Cu5AgSn2Sb2 (Pm); r2SCAN meta-GGA; K0: 91 GPa
Cd3SSeTe (Cc), (010) surface, 7.5 Å film; HSE06 hybrid DFT; electron affinity (EA): 3.89 eV
ordered Cd0.6Hg0.2Zn0.2S(11-20) slab (R3m), slab thickness = 8.1 Å; SOGGA; ionisation energy: 5.80 eV
zeta′-Au5Sn, Co_Sn, sublattice concentration 1/4; DFT (PBEsol) (remark: doubtful); electronic density of states near the Fermi level (within about 0.4 eV): 0.469 states/eV per atom
MgSc5N6 (C2/m), (010) surface, 14.2 Å film; r2SCAN meta-GGA; specific surface energy: 2.84 J m-2
Sr3Ga3N5 (P-1), neutral V_Sr (site 3 of 3), 44-atom simulation cell, with respect to the elemental phases; PBEsol+D3 (remark: doubtful: it includes the strain energy of another functional's geometry); ΔEf: 5.88 eV
ordered InP0.25Sb0.75 (R3m), neutral V_Sb (site 2 of 3), 32 atoms per supercell; TM; electronic density of states near the Fermi level (within about 0.4 eV): 0.152 states/eV per atom
WMoGe4 (P4/mmm), (110) surface, 11.7 Å film; HSE06 hybrid DFT; WF: 4.23 eV
PdAu6Cu (P4/mmm), neutral Cu_Pd, 32-atom simulation cell, with respect to the elemental phases; DFT (PBEsol); ΔEf: 0.31 eV
Fe5Co6Si(0 0 1) slab (Immm), slab thickness = 11.8 Å; DFT (PBEsol); electronic density of states near the Fermi level (within about 0.2 eV): 0.692 states/eV per atom; spin polarisation near the Fermi level: -45.41 %; largest local spin magnetic moment μ_spin: 2.941 Bohr magnetons
ordered In0.125Ga0.875Te0.125Se0.875 (P3m1), Cl_Se (site 3 of 7), sublattice concentration 1/21; r2SCAN+D3(BJ); substitutional energy: 0.95 eV
LaPtBN(1 0 0) slab (P4/nmm), slab thickness = 9.5 Å; r2SCAN+SOC; WF: 3.07 eV
Y3Fe4Si4 (I-43m), neutral Y_Fe, 33-atom simulation cell, with respect to the elemental phases; DFT (PBEsol); ΔEf: 3.39 eV
ScPdGa(0 0 1) slab (Pnma), slab thickness = 7.5 Å; HSE06 hybrid DFT; computed bandgap: 0.00 eV
Zr2Nb2CN (P4mm); WC; electronic density of states near the Fermi level (within about 0.4 eV): 0.738 states/eV per atom
Sr3Ti2RuO9 (P-3m1); r2SCAN meta-GGA; lattice parameter along the a axis: 5.531 angstrom; c: 6.780 angstrom
Sr2IrPt3Al4 (C222), Ag_Pt (4-fold site), sublattice concentration 1/9; r2SCAN meta-GGA; lattice parameter along the a axis: 6.133 angstrom; length of lattice vector b: 6.145 angstrom; c: 10.38 angstrom; average distance from the dopant site to its 4 nearest neighbors: 2.573 angstrom; volume change per atom: 0.882 %
Ti3GeC (Cmcm); SevenNet-l3i5 (machine-learned potential); enthalpy of formation: -0.83 eV per atom
Ba3SiCl2 (Immm); r2SCAN+D3(BJ)+SOC; computed energy gap between occupied and unoccupied states: 0.000 eV
GeSi2O6 (C2/c); vdW-DF3-opt1; computed bandgap: 4.61 eV
ZrNbZn6 (P4/mmm), Mg_Zn (next to 4 Nb and 8 Zn), sublattice concentration 1/24; vdW-DF-cx; electronic density of states near the Fermi level (within about 0.4 eV): 0.542 states/eV per atom
CaMgZn2Al (I-4m2), (100) surface, 12.6 Å film; DFT (PBEsol); computed bandgap: 0.00 eV
ScInZnSe3 (P21/m); DFT (PBEsol); computed bandgap: 0.69 eV
ordered Mg0.5Zn0.5Te (Pmn21); HSE06 hybrid DFT; volume: 31.3 Å³/atom